Computed values

With r²SCAN-D4/SMD//B3LYP-D4, we obtain for the aqueous cleavage of the Ga-N bond of [Ga(OH)3-NH2]⁻ (a cluster model of GaN in an alkali) by HF with H3O⁺ (3 further explicit waters, etchant at 1 mol/L, its parts already together, a path on which the metal first binds the new group) (remark: this method missed its lab check; the metal has fewer neighbors than in many solids, so may react far more easily than its film; the metal may hold too few waters; ωB97M-V's barriers on metals are below measured ones) a ΔG‡ at 25 °C (maximum rise in G from the reactants or any prior minimum) of 33.8 kJ mol⁻¹ and a log10 k (Eyring, per bond, k in s⁻¹, 25 °C, 1 M preassociated etchant) of 6.9.
Calculations on Na interstitial at the (111) coherent twin boundary in GaSb (space group F-43m) (a rotation twin, charge +1) with HSE06 on r²SCAN geometries (remark: not checked against measurements) yield a minimum segregation energy over sites in the planar fault, for the side of the polar fault on which the defect has the lower energy, negative if bound to the fault of -0.235 eV.